Compound & Method & Remark & Calculated Eg (Tauc) [eV] & n(633 nm) \\
\hline
amorphous silicon boron oxide (B/(Si+B) = 0.16) & r²SCAN with HSE06's shift & a learned potential made the glass & 8.497 & 1.454 \\
amorphous SnInWOx (Sn:In:W = 75:14:11) & r²SCAN with HSE06's shift & a learned potential made the glass & 2.889 & 2.082 \\
amorphous NbTiHfZrOx (Nb:Ti:Hf:Zr = 60:19:13:8) & r²SCAN with HSE06's shift & a learned potential made the glass & 4.223 & 2.226 \\
amorphous Y76Al16Si8 oxide & r²SCAN with HSE06's shift & a learned potential made the glass & 5.420 & 1.902 \\